Simulation summary

* Nb5B8S2 [P-3m1]: r2SCAN meta-GGA magnetic moment 0.00 μB per atom
* Ra5Nb2O9(O2) [Cm, #8]: r2SCAN meta-GGA formation energy -2.84 eV per atom
* WS2 grown at 1050 °C with anion share 0.7, incorporating 50% WSe2 and 10^19.6 niobium atoms per cm³: VASP (PBEsol with hybrid band edges) (remark: in holes, at the solubility limit) log10 of the doping limit per cm³ 20.62
* WSe2:Nb (N_Nb = 10^20.6 cm⁻³, T_growth = 1100 °C, anion share = 0.62): VASP (PBEsol) log10 of the holes per cm³ 20.60, acceptor level 0.0789 eV, log10 of the solubility per cm³ 21.23, supersaturation -0.445 eV
* Ag2ZrI6 [R-3, #148]: r²SCAN+rVV10 volume 35.0 Å³ per atom
* Al2O3: the α-Al2O3(0001) surface with 2 Cl and 2 H added, and 1 O removed, structure d42541: r2SCAN meta-GGA energy from the start -0.10 eV
* Pb [Fm-3m]: r2SCAN meta-GGA magnetic moment 0.00 μB per atom
* TaAs (tantalum monoarsenide) [I41md, #109]: r²SCAN+rVV10 density 12.35 g/cm³, energy above competing phases -65 meV/atom, cohesive energy 6.32 eV/atom, states at Fermi level 0.04 per eV per atom
* NV⁻ in strained 3C-SiC (back-site Sn, ε = (−2, +2, 0)%): PBE spin-spin tensor zero-field splitting D 1529 MHz, rhombic splitting E 136 MHz
* CuAlS2:Mg (N_Mg = 10^15 cm⁻³, T_growth = 850 °C, anion share = 1, Cu share = 1): VASP (PBEsol with hybrid band edges) log10 of the holes per cm³ 15.77, log10 of the compensating charge per cm³ 18.49, supersaturation -1.24 eV
* NpN (neptunium mononitride) [Fm-3m, #225]: r2SCAN meta-GGA volume 15.3 Å³ per atom
* ZnPtF6 [R-3]: r2SCAN meta-GGA magnetic moment 0.00 μB per atom